First-principles data

Crystal & Space group & Case & Functional & Heat of formation [eV per atom] \\
\hline
defect chalcopyrite magnesium gallium selenide & - & - & r²SCAN+rVV10 & -0.9 \\
Ca5La3Se8 & R-3m & - & r2SCAN & -2.2 \\
InSb2Se3 & P-1 & - & r²SCAN+rVV10 & -0.3 \\
RbAg$_{3}$Te$_{2}$ & P-1 & ISPIN = 1 & r2SCAN & -0.5 \\
HgAu$_{2}$SiS$_{4}$ & I-42m & - & r2SCAN & -0.2 \\